Simulation summary

DFT (r2SCAN) run on Mn5Ge3 in P63/mcm, No. 193 finished: crystal density = 7.30 g cm⁻³, ΔE vs. competing phases = -32 meV atom⁻¹, energy of cohesion = 3.67 eV per atom, DOS(EF) = 0.41 per eV per atom
DFT (r2SCAN) run on HgNaGe in P21/c, No. 14 finished: crystal density = 6.98 g cm⁻³, ΔE vs. competing phases = 63 meV atom⁻¹, energy of cohesion = 1.95 eV per atom, DOS(EF) = 0.13 per eV per atom
DFT (r2SCAN) run on C54 titanium disilicide in Fddd, No. 70 finished: crystal density = 4.12 g cm⁻³, ΔE vs. competing phases = 23 meV atom⁻¹, energy of cohesion = 5.20 eV per atom, DOS(EF) = 0.35 per eV per atom [experimental value: density = 4.1 g/cm³]
r²SCAN+rVV10 run on SrIn2Te2Se2 in Cccm finished: crystal density = 5.31 g cm⁻³, ΔE vs. competing phases = 40 meV atom⁻¹, energy of cohesion = 3.54 eV per atom
r²SCAN+rVV10 run on Sn6Co4Sm in I-42m, No. 121 finished: crystal density = 8.86 g cm⁻³, ΔE vs. competing phases = 30 meV atom⁻¹, DOS(EF) = 0.42 per eV per atom
r²SCAN+rVV10 run on SnGa4Sb2Te in I-4, No. 82 finished: crystal density = 5.51 g cm⁻³, ΔE vs. competing phases = 26 meV atom⁻¹, energy of cohesion = 3.14 eV per atom
DFT (r2SCAN) run on AlGa2AsTe3 in Cm, No. 8 finished: crystal density = 5.11 g cm⁻³, ΔE vs. competing phases = 30 meV atom⁻¹, energy of cohesion = 3.15 eV per atom
r²SCAN+U run on alpha-Cu3V2O8 in P-1 finished: crystal density = 4.49 g cm⁻³, ΔE vs. competing phases = 7 meV atom⁻¹ [experimental value: density = 4.5 g/cm³ (mcbirneyite, calculated from X-ray cell)]
DFT (r2SCAN) run on Ga3CuLa in I4mm, No. 107 finished: crystal density = 7.18 g cm⁻³, ΔE vs. competing phases = -33 meV atom⁻¹, energy of cohesion = 3.88 eV per atom, DOS(EF) = 0.31 per eV per atom
DFT (r2SCAN) run on Pt2MgCaP2 in P-3m1, No. 164 finished: crystal density = 7.72 g cm⁻³, ΔE vs. competing phases = 87 meV atom⁻¹, energy of cohesion = 4.65 eV per atom, DOS(EF) = 0.54 per eV per atom
r²SCAN+rVV10 run on AuGaTe2 in I-42d, no spin finished: crystal density = 7.33 g cm⁻³, energy of cohesion = 3.19 eV per atom, DOS(EF) = 0.002 per eV per atom
r²SCAN+U run on MoYO3 in Pnma, No. 62 finished: crystal density = 6.25 g cm⁻³, ΔE vs. competing phases = -22 meV atom⁻¹
hybrid DFT (HSE06) run on Pr3SbO7 in Cmcm finished: crystal density = 6.76 g cm⁻³, ΔE vs. competing phases = -58 meV atom⁻¹
DFT (r2SCAN) run on Al24ZnCa15O52 in R3m, No. 160 finished: crystal density = 2.65 g cm⁻³, ΔE vs. competing phases = 48 meV atom⁻¹, energy of cohesion = 6.14 eV per atom
r²SCAN+rVV10 run on monazite-type BiPO4 in P21/c finished: crystal density = 6.89 g cm⁻³, ΔE vs. competing phases = -105 meV atom⁻¹, energy of cohesion = 5.04 eV per atom [experimental value: BiPO4 (P21/m): density = 6.323 g/cm³]
r²SCAN+rVV10 run on ZnAg2GeTe4 in I-4, No. 82 finished: crystal density = 5.99 g cm⁻³, ΔE vs. competing phases = -1 meV atom⁻¹, energy of cohesion = 2.94 eV per atom
r²SCAN+U+rVV10 run on MoNa3O4 in Pmn21, No. 31 finished: crystal density = 3.39 g cm⁻³, ΔE vs. competing phases = 72 meV atom⁻¹
DFT (r2SCAN) run on Fe9ZrHf2 in R-3m, No. 166 finished: crystal density = 9.37 g cm⁻³, ΔE vs. competing phases = 25 meV atom⁻¹, energy of cohesion = 5.19 eV per atom, DOS(EF) = 0.39 per eV per atom
DFT (r2SCAN) run on GaNi6Si in Fm-3m, No. 225 finished: crystal density = 8.71 g cm⁻³, ΔE vs. competing phases = 8 meV atom⁻¹, energy of cohesion = 4.78 eV per atom, DOS(EF) = 0.65 per eV per atom
r²SCAN+rVV10 run on ZrNa4Se4 in P42/nmc, No. 137 finished: crystal density = 3.41 g cm⁻³, ΔE vs. competing phases = 88 meV atom⁻¹, energy of cohesion = 3.73 eV per atom
r²SCAN+rVV10 run on AlSiCN in P3m1, No. 156 finished: crystal density = 3.25 g cm⁻³, ΔE vs. competing phases = 39 meV atom⁻¹, energy of cohesion = 6.23 eV per atom
r²SCAN+rVV10 run on cubic double perovskite strontium aluminum tantalate finished: crystal density = 6.79 g cm⁻³, ΔE vs. competing phases = -70 meV atom⁻¹, energy of cohesion = 6.75 eV per atom
DFT (r2SCAN) run on NbHfB2 in Amm2, No. 38 finished: crystal density = 10.03 g cm⁻³, ΔE vs. competing phases = 6 meV atom⁻¹, energy of cohesion = 7.13 eV per atom, DOS(EF) = 0.33 per eV per atom
DFT (r2SCAN) run on Ta2ZrC3 in Immm, No. 71 finished: crystal density = 11.61 g cm⁻³, ΔE vs. competing phases = 10 meV atom⁻¹, energy of cohesion = 8.20 eV per atom, DOS(EF) = 0.27 per eV per atom